Within HSE06, interstitial C near the interface of SiO₂ on the polar faces of 4H-SiC (interface 2 between 4H-SiC (C face, (0001̄)) and amorphous SiO₂, 2.2 Å into the SiO₂, bonded to 2 O + 1 Si at charge +2, to 1 O + 2 Si at charge -2) (remark: one site in one model; one charge is only metastable; this method missed its lab check) is found to have a -1/-2 CTL referenced to the 4H-SiC VBM of 4.14 eV, a -1/-2 charge-transition level with respect to the 4H-SiC CBM, positive below it of -1.01 eV, a defect level (-1/-2) above E_V of a-SiO₂ of 6.41 eV and an E_c − E(-1/-2), amorphous SiO₂ of 1.06 eV.